Calculated properties

Compound & Symmetry & System & Method & Calculated energy band gap [eV] \\
\hline
Mg₂Zn₃S₄Se & I-4m2, #119 & (100) face, film 3.9 angstroms in thickness & HSE12 & 4.19 \\
Sc3AgIn2 & P-3m1 & (10-10) surface, 4.3 Å film & BEEF-vdW & 0.00 \\